Computed values

RPBE gives Si₃N₄ (space group P6₃/m, hexagonal) (β-Si₃N₄ type, pure shear stress on the (011̄0) plane in the [0001] direction) (remark: the same calculation in r2SCAN missed its lab check) a τ_ideal (true shear stress, first peak) of 19.0 GPa.

DFT-PBEsol predicts that ZrO₂ (space group P4₂/nmc, tetragonal) (tetragonal structure, in shear on (010) along [001], other stresses relaxed) (remark: the same calculation in r2SCAN missed its lab check) has a τ_ideal (true shear stress, first peak) of 1.05 GPa.

DFT-PBEsol gives ZrB₂ (space group P6/mmm, hexagonal) (AlB₂-type, (101̄0)[1̄21̄0] shear, other stress components relaxed) (remark: the same calculation in r2SCAN missed its lab check) a τ_ideal (true shear stress, first peak) of 41.2 GPa.

HSE06 on r²SCAN geometries predicts that LiTaO₃ (space group R3c, rhombohedral) (LiNbO₃-type, (0001)[11̄00] shear, other stress components relaxed) (remark: the same calculation in r2SCAN missed its lab check) has a τ_ideal (est. at r2SCAN γ_peak) of 7.59 GPa.